One H2O molecule in GeSe2 (amorphous) (at one cell's bottleneck, centred 2.47 Å from the nearest atom of the undisturbed glass, closest contact H to Se 2.38 Å, at the transition state) was studied in r²SCAN+rVV10 (remark: a learned potential made the glass; bonds of the glass change; a lower path may be missing; the top is approximate, as no saddle converged), where its Bader charge of the molecule equals -0.06 e, its longest bond length in the molecule equals 0.975 Å, its largest displacement of an atom of the glass equals 0.93 Å and its strain energy of the glass equals 0.35 eV.